Calculated properties

zinc-blende GaAs [F-43m], B on Ga's site next to Ga on As's site, charge -1, spin 1/2, about Cs symmetry, nucleus: As with 4 Ga at 2.46 Å, 8.01 Å from the atom with the most spin, mean of 2 alike by DD-PBE0 on HSE06 geometries (remark: rough, as it's sensitive to the k-mesh) -> ⁷⁵As NQCC -8.62 MHz
zinc-blende AlAs [F-43m], Be on Al's site next to a vacancy of As, charge +2, atom: Al with 3 As at 2.39 Å, 3.0 Å from the defect by PBEsol ΔSCF on r²SCAN geometries (remark: such values missed their lab check, which had only other elements; one k-point can split like atoms by about 0.3 eV) -> Al 2p BE shift vs. pristine crystal 1.06 eV
protolytic elimination of HBr from WBr₅ + H₂O₂ to form W(OOH)Br₄ in the gas phase by ωB97X-D3(BJ) -> W–O internuclear separation for the new bond in the first-listed product 1.90 Å, Mayer's bond order for the new tungsten-oxygen bond in the first-listed product 1.39, first product's Hirshfeld charge on tungsten 0.45 e, length of the new hydrogen–bromine bond in the second reaction product 1.42 Å, MBO(H–Br) for the new bond in the second product 0.99
initially clean m-ZrO₂(001) with 8.4 HBr/nm² adsorbed (rearranged structure), removal of one surface atom as ZrBr4(g), in-plane supercell area: 1.07 nm2 by RPBE//r²SCAN+rVV10 (remark: not checked against measurements; a rebuilt layer, which a real surface needn't reach; an upper bound) -> energy of removal at the most favourable site found, using surface ligands where any are needed 0.11 eV
the reaction 6 Al(C2H5)3(g) + 1/2 [ScCl3]2(g) → Al3Sc(s) + 3 Al(C2H5)2Cl(g) + 12 C2H4(g) + 6 H2(g) by rev-vdW-DF2 (remark: this method missed its lab check, putting depositions too far uphill) -> reaction free energy at 200 °C with each gas at 1 bar -0.01 eV
cubic RuSi [Pm3̄m], rhenium diffusion via vacancies, occupying the Ru lattice site, associated with a missing Ru atom by PBEsol on r²SCAN geometries (remark: not checked against measurements; activation energies built on it missed their lab check) -> 3D migration barrier 4.36 eV, E_saddle,max (solute hops) − E_min (solute–vacancy pair) 4.36 eV
hexagonal Os [P6₃/mmc], potassium diffusion via vacancies, occupying the Os lattice site, associated with a missing Os atom by DFT-r2SCAN (remark: not checked against measurements) -> migration energy in the (001) plane 3.36 eV, upper bound on the migration barrier for three-dimensional diffusion 3.50 eV, E_saddle,max (solute hops) − E_min (solute–vacancy pair) 3.36 eV, solute–vacancy binding enthalpy at 0 K (positive when the pair is bound) 1.73 eV
S diffusion along the Σ3 (111)[1-10] symmetric tilt grain boundary in fcc Rh by DFT-r2SCAN (remark: this method missed its lab check) -> S_Rh–V_Rh pair migration barrier along [11̄0] 1.15 eV, S_Rh–V_Rh pair migration barrier along [112̄] 1.15 eV, barrier to sulfur migration by an interstitial or interstitialcy mechanism along [11̄0] 1.41 eV, barrier to sulfur migration by an interstitial or interstitialcy mechanism along [112̄] 1.41 eV